{"compound": "SnW2TeS3Se2", "system": "nanosheet", "method": "MACE-MPA-0 (machine-learned potential)", "alloy formation energy referenced to the corresponding W2SnS4Se2 and W2SnTe4Se2 sheets [meV per atom]": -8.131}